Computed values

According to rVV10, 1T-VTe2 (-4.5% equibiaxial strain in (0001), other strain components zero) has a softest optical mode frequency at q = 0 (negative if unstable) of 104.5 cm⁻¹. At the rVV10 level, AlSCl (P3m1) (+1.5% axial strain along [1-100] at fixed cross-section) shows an E_strain of 1.436 meV atom⁻¹ and an axial stress under uniaxial loading (tensile positive) of 1.293 GPa. At the WC level, Hf2TiC2 (R-3m) shows an average DOS within approximately ±0.2 eV of the Fermi level of 0.413 states/eV per atom. According to HSE06 hybrid DFT, InAl6P4Sb3 (Cm) has an atomic volume of 24.5 Å³ per atom. At the HSE06 hybrid DFT level, Rb2MnI4 (I4/mmm) shows a formation enthalpy of -1.39 eV per atom. According to DFT (PBEsol), MgLuNO (Pmma) has an atomic volume of 13.5 Å³ per atom. At the SevenNet-0+D3(BJ) (machine-learned potential) level, Al2AsPSe8 (C2) shows an atomic volume of 24.9 Å³ per atom. At the SevenNet-l3i5 (machine-learned potential) level, Lu6N3S2O (C2/m) shows an atomic volume of 15.2 Å³ per atom. At the DFT (PBEsol) level, BaAuAgGe2 (I-4m2) shows a compression modulus of 73 GPa. According to PET-OMat-S (machine-learned potential), HfIr2Si2 (I4/mmm) has a softest optical mode frequency at q = 0 (negative if unstable) of 55.16 cm⁻¹. According to r2SCAN meta-GGA, WC-type ZrS (-2% equibiaxial strain in (10-10)) has an average DOS within approximately ±0.2 eV of the Fermi level of 0.085 states/eV per atom, an E_strain of 12.99 meV atom⁻¹ and a ⟨σ_∥⟩ (tension positive) of -5.969 GPa. At the DFT (PBEsol) level, Li2SiF6 (P-31m) shows a Voigt–Reuss–Hill shear modulus of 41.62 GPa, a Hill-averaged Young's modulus of 102.8 GPa, a C11 of 114.0 GPa, a C12 of 32.78 GPa and a C13 of 33.54 GPa. According to r2SCAN meta-GGA, K4Na2Li2TeSe3 (Fmm2) has a maximum phonon frequency at Γ (simulation cell) of 308.6 cm⁻¹ and a mixing enthalpy with respect to P-4m2 K2NaLiTe2 and P-4m2 K2NaLiSe2 of 9.654 meV atom⁻¹. At the HSE06 hybrid DFT level, In2SnS (I-42d) shows a formation enthalpy of -0.24 eV per atom. At the DFT (PBEsol) level, Ca4Ir2Pt2C3N (Fmmm) shows an average DOS within approximately ±0.4 eV of the Fermi level of 0.418 states/eV per atom, a Voigt–Reuss–Hill shear modulus of 50.22 GPa, a Hill-averaged Young's modulus of 129.5 GPa, a ν_VRH of 0.289, an aggregate compressional wave velocity V_P of 4.572 km s⁻¹ and an aggregate shear-wave velocity V_S of 2.490 km s⁻¹. According to SCAN, HfZrMoCo (P4mm) (remark: doubtful: it includes the strain energy of another functional's geometry) has a formation enthalpy of -0.22 eV per atom.